When one HF molecule on free-standing monolayer h-BN with a triangular 16-atom hole (ten B and six N) whose 12 rim atoms are replaced by O (at the saddle point for crossing the sheet, with one of the relaxed defect's two inequivalent sides defined as upper) is calculated with r²SCAN+rVV10, the height of its centre of mass above the sheet's mid-plane is 0.01 Å, the in-plane c.m. offset from the middle of the defect is 1.59 Å, the acute angle between the line from the molecule's F to its H and the sheet's normal is 90 degrees, the Bader charge q of the molecule is -0.04 e, the nearest H–O distance (H in the molecule, O in the sheet) is 1.72 Å and the r(F-H) of the molecule is 0.944 Å.